Simulation summary

| Compound | Case | Method | Remark | Change in vacuum level on adsorption (after minus before) [eV] |
|---|---|---|---|---|
| α-cristobalite SiO2(101) slab with single (Q3) silanols at a coverage of 4.9 nm⁻² | intact adsorbed SiMe3(NEt2), at a coverage of 0.61/nm² | r2SCAN on r2SCAN+rVV10 geometries | - | -0.48 |
| surface-hydroxylated m-HfO2(-111) (2.3 OH_t and 2.3 OH_br per nm²) | intact adsorbed EtSH, at a coverage of 0.76/nm² | r2SCAN on r2SCAN+rVV10 geometries | - | -0.30 |
| hydroxyl-covered (0001) face of alpha-Al2O3 bearing 15.3 bridged OH groups per square nanometre | reacted hexafluoroacetylacetone (enol) (split into C5HF6O2 (with no bond to the surface) and H (on O)), at a coverage of 0.73/nm² | r2SCAN on r2SCAN+rVV10 geometries | other products may be lower | 1.00 |
| clean (10-10)-oriented AlN surface | reacted SiMe4 (split into C3H9Si (on Al and N) and CH3 (on Al)), at a coverage of 1.08/nm² | r2SCAN on r2SCAN+rVV10 geometries | other products may be lower | -0.40 |
| amorphous Si3N4 with NH2 and NH surface densities of 4.3 and 4.3 nm⁻², respectively | reacted MoF6 (split into F5Mo (on N) and F (on Si)), at a coverage of 0.86/nm² | r2SCAN on r2SCAN+rVV10 geometries | one small patch, and a learned potential made the glass; the surface is metastable, as it has a lower form; other products may be lower | 1.79 |
| p(2×2) asymmetric-dimer reconstruction of clean Ge(100) | reacted trisilylamine (split into H8NSi3 (on Ge) and H (on Ge)), at a coverage of 0.78/nm² | r2SCAN on r2SCAN+rVV10 geometries | other products may be lower | -0.44 |
| F-terminated Si(111) (one F per top-layer Si atom) | reacted HfCl4 (split into Cl3FHf (with F from the slab, on F) and Cl (on Si)), at a coverage of 0.87/nm² | r2SCAN on r2SCAN+rVV10 geometries | an idealized termination; other products may be lower | -0.06 |
| amorphous InGaZnO4 with 6.9 OH per nm² | intact adsorbed pyridine, coverage 0.86 per nm² | r2SCAN on r2SCAN+rVV10 geometries | one small patch, and a learned potential made the glass; the surface is metastable, as it has a lower form; a bond of the surface opens | -0.45 |